Compound, Symmetry, System, Theory, Remark, Result, lab value
AgBiSe₂, "P4̄2₁m, #113", -, r2SCAN, -, formation energy per atom -0.29 eV atom⁻¹, "AgBiSe2 (P-3m1): formation enthalpy = -94.1 kJ/mol (298 K, EMF)"
Hg₆S₃Se₂Te, -, "isolated sheet, in-plane εxx = εyy = +1.6%", LDA, -, computed lowest direct bandgap 0.399 eV, -
C₄H₂N₂S₄, "P2₁/c, #14", 4.5 GPa, rVV10, -, cell volume per atom 12.4 Å3/atom, -
Cu2InSn, Pmc21, -, PET-OMat-S (machine-learned potential), -, lowest zone-center optical phonon frequency (negative if imaginary) 56.19 cm^-1, -
NiRh₅, "Cmmm, #65", constrained to the Rh₅Pt lattice, BEEF-vdW, -, electronic DOS in a window of about ±0.2 eV centered on the Fermi energy 1.700 states/eV per atom; degree of spin polarisation around EF 6.44 %; maximum atom-resolved spin moment 0.743 μ_B, -
BiGe₂ScTe₅, "P3m1, #156", -3% biaxial strain parallel to (0001), r²SCAN+rVV10, doubtful: two programs disagree under rev-vdW-DF2, electron effective mass 0.63 m_e, -
Co₇Ga, "I4/mmm, #139", -, PBEsol, -, elastic tensor component C13 196.6 GPa; elastic tensor component C33 299.3 GPa; elastic tensor component C44 129.3 GPa; maximum atom-resolved spin moment 1.560 μ_B; Poisson's ratio (Voigt–Reuss–Hill average) 0.325; polycrystalline P-wave velocity 6.135 km s⁻¹, -
C₅H₃I₂N, "Fmm2, #42", 3 GPa, LDA, -, electron effective mass 0.68 m_e, -
CdPd₈, "I4/mmm, #139", -, GFN1-xTB (tight binding), -, K0 120 GPa, -
Al₅Co₄Ru, "P4/mmm, #123", -, r2SCAN, -, elastic tensor component C33 362.4 GPa; elastic tensor component C44 152.1 GPa; Poisson's ratio (Voigt–Reuss–Hill average) 0.224; polycrystalline P-wave velocity 7.555 km s⁻¹; shear sound speed (polycrystalline) 4.506 km s⁻¹; Debye temperature derived from elastic moduli 654.0 K, -
NbMo8, I4/mmm, -0.5% biaxial strain in the (001) plane, r2SCAN, -, electronic DOS in a window of about ±0.2 eV centered on the Fermi energy 0.525 states/eV per atom; strain-induced change in total energy 1.297 meV per atom; avg. in-plane stress (+ = tension) -2.694 GPa, -
AsB₄P₃, "P3m1, #156", -, PBEsol, without LO-TO splitting, highest optical phonon frequency at Γ 786 cm^-1, -